Simulation summary

crystal	case	theory	shortest nonbonded distance from F of the adsorbed species to Zn of the substrate surface [Å]	largest change in C–F bond distance upon adsorption [Å]
octafluorocyclobutane adsorbed on bare wurtzite ZnO(10-10)	intact molecule, surface coverage 0.75 nm^-2	r²SCAN+rVV10	2.80	0.016